{"compound": "reaction Hf(N(CH3)2)(NH2)(Cp)* → Hf(N(CH3)2)Cp(NH)* + H* on Hf/N-terminated HfN(100)", "method": "r2SCAN+rVV10//rev-vdW-DF2", "remark": "the same calculation in rev-vdW-DF2 missed its lab check; the barrier may be too low, as DFT didn't follow the whole path", "activation energy from the adsorbed reactant [eV]": 0.81}
{"compound": "cubic BAs", "space_group": "F-43m", "system": "manganese atom occupying a boron lattice site, most stable geometry for each charge state", "method": "HSE", "remark": "not checked against measurements", "(0/-1) charge transition level above the VBM at -1.5% hydrostatic volume change [eV]": 0.498, "(0/-1) charge transition level above the VBM at +1.5% hydrostatic volume change [eV]": 0.470, "charge transition level ε(0/-1) relative to the VBM at -2% biaxial strain in the (001) plane, most favorable defect orientation [eV]": 0.511, "charge transition level ε(0/-1) relative to the VBM at +2% biaxial strain in the (001) plane, most favorable defect orientation [eV]": 0.434, "thermodynamic transition level (0/-1) relative to the valence band maximum, uniaxial stress along [110] giving -1% strain, energetically preferred orientation [eV]": 0.498, "thermodynamic transition level (0/-1) relative to the valence band maximum, uniaxial stress along [110] giving +1% strain, energetically preferred orientation [eV]": 0.478}
{"compound": "CHCHCCCH* dissociation into C2H2* and CHCC* on the Co/Si-terminated CoSi2(110) surface", "method": "optB88-vdW//rev-vdW-DF2", "remark": "the same calculation in rev-vdW-DF2 missed its lab check; the surface itself rearranges", "activation energy from the adsorbed reactant [eV]": 1.66}
{"compound": "β-Ga2O3", "space_group": "C2/m", "system": "magnesium atom occupying a gallium lattice site next to an indium atom occupying a gallium lattice site, charge +1, spin 1, on the Ga site with 6 O at a mean 2.00 Å and the Ga site with 6 O at a mean 2.00 Å, about C1 symmetry, nucleus: O with 2 Ga at 1.92 to 2.12 Å and 1 Mg at 2.15 Å, with the most spin", "method": "PBEsol on HSE06 geometries", "isotropic part of the ¹⁷O hyperfine tensor [MHz]": -11.0, "axial component of the ¹⁷O hyperfine tensor, (A∥ − A_iso)/2 [MHz]": -40.7, "¹⁷O quadrupolar coupling constant C_Q [MHz]": -6.99, "local spin population from Voronoi analysis [electrons]": 0.562}
{"compound": "cubic RuSi", "space_group": "Pm-3m", "system": "Cu impurity, element-rich limits at μ_i = μ_i(pure element) or where a vacancy formation energy reaches zero, other compounds neglected", "method": "RPBE on r2SCAN geometries", "remark": "not checked against measurements", "equilibrium interstitial diffusion activation energy Q in the Ru-rich limit, measured from its lowest-energy site [eV]": 6.23, "equilibrium interstitial diffusion activation energy Q in the Si-rich limit, measured from its lowest-energy site [eV]": 5.76}
{"compound": "adsorbate-free W(110)", "system": "band of the antisymmetric Mo-C stretch of C bonded to Mo and O (mixed with the skeletal bend at C bonded to Mo and O; 2 modes per cell) at the reacting site after the step Mo(CO)6 → Mo(CO)5* + CO*, 1.1 nm² supercell", "method": "rev-vdW-DF2", "remark": "the product may have lower forms", "avg. bond length (stretching bonds) [angstrom]": 2.042}
{"compound": "wet-etch step in which HCl in water breaks the Sc-O bond of the Sc2O3 cluster model Sc(OH)F(H2O)-OSc(OH)2(H2O)", "system": "with 3 extra waters treated explicitly, 1 mol L⁻¹ preassembled etchant, metal first coordinates the incoming group", "method": "r2SCAN-D4/SMD//B3LYP-D4", "remark": "this method missed its lab check; includes the metal's uptake of water; the metal may hold too few waters; forms with a further bridge, which can be much lower, were left out", "Gibbs energy of activation Δ‡G for TS1 measured from the isolated reactants (formation of the Sc-Cl bond, 25 °C) [kJ mol⁻¹]": -96.2, "Gibbs free energy of the intermediate (bond intact, new non-water ligand on the metal) relative to the separated reactants at 25 °C [kJ mol⁻¹]": -130.3, "G(TS2) − G(separated reactants) for the Sc–O bond-breaking step at 25 °C [kJ mol⁻¹]": -83.5}
{"compound": "a-GaZnO (Ga:Zn = 1:1)", "system": "Ga atom (neighbours O at 1.79, 1.83, 1.86 and 1.86 Å; nearest metal Ga at 3.11 Å), no defects, quench #6", "method": "HSE06 ΔSCF on r2SCAN geometries", "remark": "not checked against measurements; a learned potential made the glass", "core-electron binding energy shift ΔCEBE of Ga 2p from the Ga mean in the defect-free film [eV]": -0.21}
{"compound": "aqueous dissociation ([Sn(NH2OH)(H2O)4]^2+ = [Sn(NH2OH)(OH)(H2O)2]^+ + H2O + H^+)", "system": "ligand, in any protonation state: hydroxylamine", "method": "DLPNO-CCSD(T)/CBS//B3LYP-D4 plus ωB97M-V/SMD solvation with no outer waters and a literature proton hydration energy", "remark": "the same calculation in ωB97M-V/SMD missed its lab check; the method's mean absolute error on like measurements is 4.4 log units", "pKa (25 °C)": -1.4}
{"compound": "Sc-doped polar orthorhombic HfO2 (Pca2₁) with Sc on 6.25% of cation sites and charge-compensating vacancies on 1.56% of O sites", "system": "ε = +3% (biaxial), (111) film, Hf30Sc2O63 SQS supercell, uniform P reversal, oxygen moving across the cation planes via a Pbcm structure", "method": "r²SCAN", "remark": "the same calculation in r2SCAN+rVV10 missed its lab check; real films switch at far lower fields", "E_c (intrinsic, max. path slope, forward) [MV/cm]": 19.6, "intrinsic switching field from the maximum slope of the energy path, backward [MV/cm]": 19.6}
{"compound": "P vacancy near the interface of coherently strained In0.5Ga0.5P on GaAs(001)", "system": "3.5 Å into the In0.5Ga0.5P from interface 1, at a site bonded to 2 Ga + 2 In, Fermi level at the VBM of GaAs, against black P", "method": "HSE", "remark": "one site in one model; includes a wider rearrangement of the stack; not converged with the cell's size; not checked against measurements", "E_form(q = -3) [eV]": 6.53}
{"compound": "amorphous In-Ga-Zn-O (In:Ga:Zn = 2:1:1)", "system": "Zn atom (bonded to 5 O; to 4 O without the defect; 3.54 Å from the defect) at an O vacancy with one H 2.6 Å away (charge -1; as H on metal; the missing O was bonded to 2 In and 2 Zn; the metals nearest to the vacant site are Zn at 1.6 Å, In at 1.9 Å, In at 2.1 Å, Zn at 2.5 Å and Zn at 3.5 Å)", "method": "HSE06 on r2SCAN geometries", "remark": "such values missed their lab check; a learned potential made the glass; metals trap two of the electrons, and in HSE06 such forms are almost never as stable as charge +1", "⁶⁷Zn C_Q [MHz]": 13.2}
{"compound": "hydroxylated m-HfO2(-111) (2.3 terminal OH and 2.3 μ-OH per nm²)", "system": "band of the skeletal bend at N bonded to two C, Hf and Si (mixed with the skeletal bend at Si bonded to two C, N and O; Hf-O stretch of O bonded to Hf and Si; one mode per cell) at the reacting site after the step O-H* + SiMe2(NMe2)2 → O-SiMe2(NMe2)* + HNMe2, 1.3 nm² supercell", "method": "GGA-PBEsol", "remark": "not checked against measurements; the product may have lower forms; rough, from few k-points", "IR intensity per cell summed over both in-plane directions [km/mol]": 3.4}
{"compound": "the reaction SiHCl3* → SiHCl2* + Cl* on Co/Si-terminated CoSi(100) precovered with 8.5 Cl per nm²", "system": "1.17 nm² cell", "method": "rev-vdW-DF2", "remark": "this method missed its lab check on clean surfaces' barriers; the surface itself rearranges; the saddle has no imaginary mode on a rigid slab; the layer rearranges into a higher form than its reference, and a lower one may exist", "activation energy from the adsorbed reactant [eV]": 2.62}
{"compound": "Cu", "space_group": "Fm-3m", "system": "ordered alloy with Ag substituting for 1 of 16 Cu atoms, Cu15Ag (charge state 0, space group Im-3m)", "method": "RPBE", "mean a-axis lattice parameter in terms of the host cell [angstrom]": 3.713}
{"compound": "silanol-terminated SiO2(101) in the α-cristobalite structure, α_OH = 4.9 OH/nm² (single silanols only)", "system": "reaction O-ZnMe* + H → O-Zn* + CH4 (ligand's removal by a hydrogen atom; following O-H* + ZnMe2 → O-ZnMe* + CH4; the grafted Zn is bonded to one O of the surface), surface cell area 1.63 nm²", "method": "transition-state theory on r2SCAN+rVV10", "remark": "not checked against measurements", "log rate (base 10, s⁻¹ per free site) with the gas at 1 Torr as the initial state, at 100 °C": -0.6, "log rate (base 10, s⁻¹ per free site) with the gas at 1 Torr as the initial state, at 200 °C": 0.6, "log rate (base 10, s⁻¹ per free site) with the gas at 1 Torr as the initial state, at 300 °C": 1.4, "log rate (base 10, s⁻¹ per free site) with the gas at 1 Torr as the initial state, at 400 °C": 1.9}